DFT results

Q: What does r2SCAN meta-GGA give for trigonal N$_6$Nb$_3$Ta$_2$Ti in P3m1, No. 156 (under biaxial strain of -0.8% in the (0001) plane)?
A: The atomic volume is 10.5 Å3/atom.

Q: What does DFT (PBE) give for cubic Au$_2$NiSn in F$\bar{4}$3m, No. 216?
A: The atomic volume is 17.5 Å3/atom.